DFT results

With r2SCAN+rVV10, we obtain for the reaction O-Fe(C5H5)* + O3 → O-Fe(C5H5O3)* (oxidant's insertion; following O-H* + FeCp2 → O-Fe(C5H5)* + CpH; the grafted Fe is bonded to one O and one OH of the surface) on α-cristobalite SiO2(101) surface with a single-silanol density of 4.9 nm⁻² (periodic surface cell, 1.63 nm²) a smaller of the two new carbon–oxygen bond lengths in the product structure of 1.44 angstrom and a C–O bond distance in the final state (FS) for the longer of the two new bonds of 1.45 angstrom.